* free-standing HfO₂ slab (parent phase: monoclinic P21/c, orientation: (-111), cation layers: 6), adsorbate-free, 2 In substituted for Hf and 1 O removed per 44 Å² cell, In at surface cation sites: PBEsol on r²SCAN+rVV10 geometries (remark: not checked against measurements) solution energy (taking up bixbyite In2O3 and giving off monoclinic HfO2) 0.072 eV per In, Δ(E_vac,near − E_vac,far) on doping (faces near to and far from the dopants) -0.56 eV